clean Si(001)-2×1, reaction GeH3C4H9(g) → GeH2C4H9* + H* (dissociative adsorption) at the two atoms of one dimer (bare Si and bare Si), 2.36 nm² cell by r²SCAN+rVV10 -> length of the new Ge-Si bond in the product 2.38 Å, length of the new H-Si bond in the product 1.49 Å
Si$_{0.5}$Ge$_{0.5}$(100)(2×1) at 1 ML Cl coverage (one Cl on each dimer atom), reaction Ge2H6 → GeH2(GeH3)* + H*, 1.22 nm² cell by r²SCAN+rVV10 (remark: one random arrangement of the alloy) -> length of the new Ge-Si bond in the product 2.40 Å, length of the new H-Ge bond in the product 1.56 Å